monoclinic Cs2NiP2S6 [P21/c, No. 14], at 300 K
functional: r2SCAN+rVV10
median speed (heat carriers along the best direction): 1.5 km/s
median lifetime (heat carriers along the best direction): 5.8 ps

rhombohedral Na2TeBr6 [R-3, No. 148], at 300 K
functional: r2SCAN+rVV10
median speed (heat carriers along the worst direction): 0.83 km/s
median lifetime (heat carriers along the worst direction): 9.5 ps

O3-NaCoO2 [R-3m, No. 166], at 600 K
functional: r2SCAN+U
median speed (heat carriers along the worst direction): 2.7 km/s
median lifetime (heat carriers along the worst direction): 6.5 ps

monoclinic GeTeSe [P21/m, No. 11], at 600 K
functional: r2SCAN+rVV10
median speed (heat carriers along the best direction): 1.4 km/s
median lifetime (heat carriers along the best direction): 3.0 ps

melanothallite (Cu2OCl2), at 300 K
functional: r2SCAN
median speed (heat carriers along the worst direction): 1.3 km/s
median lifetime (heat carriers along the worst direction): 9.1 ps

rhombohedral SrSi(BO3)2 [R-3, No. 148], at 600 K
functional: r2SCAN
median speed (heat carriers along the best direction): 3.2 km/s
median lifetime (heat carriers along the best direction): 1.8 ps

MgTeO4 [Cmmm], at 600 K
functional: r2SCAN
median speed (heat carriers along the best direction): 3.7 km/s
median lifetime (heat carriers along the best direction): 3.8 ps

orthorhombic SeO2 [P212121, No. 19], at 300 K
functional: r2SCAN+rVV10
median speed (heat carriers along the worst direction): 1.7 km/s
median lifetime (heat carriers along the worst direction): 7.7 ps

monoclinic InBr3 [C2/m, No. 12], at 300 K
functional: r2SCAN+rVV10
median speed (heat carriers along the worst direction): 0.97 km/s
median lifetime (heat carriers along the worst direction): 19 ps

rhombohedral PtS2 [R-3m, No. 166], at 300 K
functional: r2SCAN+rVV10
median speed (heat carriers along the best direction): 2.8 km/s
median lifetime (heat carriers along the best direction): 76 ps

monoclinic TaOBr2Cl [C2/m, No. 12], at 300 K
functional: r2SCAN+rVV10
median speed (heat carriers along the best direction): 4.4 km/s
median lifetime (heat carriers along the best direction): 2.5 ps

trigonal CdZn3O4 [P3m1, No. 156], at 300 K
functional: r2SCAN
median speed (heat carriers along the worst direction): 2.1 km/s
median lifetime (heat carriers along the worst direction): 27 ps

MAX-phase Zr2InN, at 300 K
functional: r2SCAN
median speed (heat carriers along the worst direction): 2.6 km/s
median lifetime (heat carriers along the worst direction): 28 ps

orthorhombic Eu2TiO5, at 600 K
functional: r2SCAN
median speed (heat carriers along the worst direction): 2.6 km/s
median lifetime (heat carriers along the worst direction): 11 ps

orthorhombic Sr2NbWN5 [Cmc21, No. 36], at 600 K
functional: r2SCAN
median speed (heat carriers along the best direction): 2.1 km/s
median lifetime (heat carriers along the best direction): 2.4 ps

tetragonal La2Mn2O3Se2 [I4/mmm, No. 139], at 300 K
functional: r2SCAN
median speed (heat carriers along the best direction): 2.2 km/s
median lifetime (heat carriers along the best direction): 2.0 ps

Pr2Te4O11 [C2/c], at 300 K
functional: r2SCAN
median speed (heat carriers along the worst direction): 1.4 km/s
median lifetime (heat carriers along the worst direction): 11 ps

InGaS3 [Cmc21], at 600 K
functional: r2SCAN+rVV10
median speed (heat carriers along the best direction): 2.0 km/s
median lifetime (heat carriers along the best direction): 12 ps

monoclinic BaCu(TeO3)2 [C2/c, No. 15], at 600 K
functional: r2SCAN
median speed (heat carriers along the best direction): 1.5 km/s
median lifetime (heat carriers along the best direction): 1.7 ps

monoclinic Nb2PdSe2S4 [C2/m, No. 12], at 600 K
functional: r2SCAN+rVV10
median speed (heat carriers along the worst direction): 1.3 km/s
median lifetime (heat carriers along the worst direction): 36 ps

SnGeTe3 [P-31m], at 300 K
functional: r2SCAN+rVV10
median speed (heat carriers along the best direction): 1.1 km/s
median lifetime (heat carriers along the best direction): 16 ps

tetragonal ThNBr [P4/nmm, No. 129], at 600 K
functional: r2SCAN+rVV10
median speed (heat carriers along the best direction): 2.1 km/s
median lifetime (heat carriers along the best direction): 4.3 ps

orthorhombic Hf2Se3S [Pmn21, No. 31], at 600 K
functional: r2SCAN+rVV10
median speed (heat carriers along the best direction): 2.4 km/s
median lifetime (heat carriers along the best direction): 10 ps

orthorhombic Hf2ZrN4 [Cmcm, No. 63], at 300 K
functional: r2SCAN
median speed (heat carriers along the best direction): 2.8 km/s
median lifetime (heat carriers along the best direction): 6.1 ps

CuVO3F [P-1], at 300 K
functional: r2SCAN
median speed (heat carriers along the best direction): 2.8 km/s
median lifetime (heat carriers along the best direction): 5.2 ps

BaTb2O4 [Pnma], at 300 K
functional: r2SCAN
median speed (heat carriers along the worst direction): 2.0 km/s
median lifetime (heat carriers along the worst direction): 23 ps

AgMg(CO3)2 [P-1], at 600 K
functional: r2SCAN
median speed (heat carriers along the best direction): 2.4 km/s
median lifetime (heat carriers along the best direction): 2.6 ps

KYGeS4 [P21], at 300 K
functional: r2SCAN+rVV10
median speed (heat carriers along the worst direction): 1.3 km/s
median lifetime (heat carriers along the worst direction): 8.2 ps

protoenstatite (MgSiO3), at 300 K
functional: r2SCAN
median speed (heat carriers along the worst direction): 2.7 km/s
median lifetime (heat carriers along the worst direction): 4.3 ps

rhombohedral NaGdSe2 [R-3m, No. 166], at 600 K
functional: r2SCAN+rVV10
median speed (heat carriers along the best direction): 1.4 km/s
median lifetime (heat carriers along the best direction): 5.5 ps

rhombohedral RbErO2 [R-3m, No. 166], at 600 K
functional: r2SCAN
median speed (heat carriers along the best direction): 1.9 km/s
median lifetime (heat carriers along the best direction): 3.5 ps

orthorhombic LaInTe2 [Amm2, No. 38], at 300 K
functional: r2SCAN+rVV10
median speed (heat carriers along the worst direction): 1.3 km/s
median lifetime (heat carriers along the worst direction): 6.7 ps